Computed values

[r²SCAN] trigonal KAu3S2 in P-3m1, No. 164: density = 7.10 g/cm³, energy above competing phases = 16 meV/atom, cohesive energy = 3.33 eV/atom
[GGA-PBE] Ta6OsSi2 in C2/c: energy of formation = -0.43 eV/atom
[r2SCAN+rVV10] rhombohedral LiLuO2 in R-3m, No. 166: volume = 11.3 Å³/atom
[GGA-PBE] gersdorffite (NiAsS) in P213, No. 198: energy of formation = -0.34 eV/atom